Simulation summary

CsNdS2 (space group P63/mmc) by r2SCAN+rVV10 => volume per atom 30.8 Å3/atom